{"formula": "V4W", "sg": "I4/m", "xc": "r2SCAN meta-GGA", "D(E) averaged from about 0.4 eV below to about 0.4 eV above EF [states/eV per atom]": 1.337}
{"formula": "Al2Au2HfNi2Zr", "sg": "P3m1", "case": "superlattice period 1 + 1", "xc": "r²SCAN+rVV10", "D(E) averaged from about 0.4 eV below to about 0.4 eV above EF [states/eV per atom]": 0.436}